## Ru on W's site beside an adatom of H in free-standing monolayer 2H-WS2
HSE results
remark: a hybrid suits the metal reservoir poorly; a lower bound, as the guest's own compounds aren't counted; not checked against measurements
formation energy when neutral (W-rich, with Ru from hcp Ru and H from H2 gas): 2.96 eV
formation energy when neutral (S-rich, with Ru from hcp Ru and H from H2 gas): 0.21 eV

## Co_W + H adatom pair in a suspended 2H-WSe2 monolayer
HSE results
remark: a hybrid suits the metal reservoir poorly; not checked against measurements
formation energy when neutral (from hcp Co, H2 gas and bcc W): 3.38 eV